| crystal | symmetry | lab value | functional | ΔHf [eV/atom] |
|---|---|---|---|---|
| Cu4Pt4La3 | Immm | - | DFT-r2SCAN | -0.7 |
| ZrGeSi2 | Cmcm | - | DFT-r2SCAN | -0.4 |
| SmNi2P2 | I4/mmm | - | DFT-r2SCAN | -1.1 |
| RaAcGaO4 | I4mm | - | DFT-r2SCAN | -2.8 |
| Ir6TaGd | Fm-3m | - | DFT-PBE | -0.5 |
| FeMnSr2O6 | R-3m | - | r²SCAN+U | -2.4 |
| Ir2CoLuB2 | Cmmm | - | DFT-r2SCAN | -0.7 |
| LaPb4CsF12 | Cmmm | - | DFT-r2SCAN | -3.0 |
| IrCa2B | P-3m1 | - | DFT-r2SCAN | -0.5 |
| BaPoO3 | Pnma | - | DFT-r2SCAN | -1.9 |
| MgNi2 | Fd-3m | MgNi2 (MgNi2 type (C36), P63/mmc): formation enthalpy -55.3 kJ/mol (298 K) | DFT-r2SCAN | -0.2 |
| La2O2BrCl | P4mm | - | DFT-r2SCAN | -3.4 |
| CaNiGe | Pnma | - | DFT-r2SCAN | -0.6 |
| AcGaO3 | R-3c | - | DFT-r2SCAN | -3.0 |
| HgBaO2 | R-3m | - | r²SCAN+rVV10 | -1.8 |
| Mo2SbS2 | P2_1/m | - | DFT-r2SCAN | -0.6 |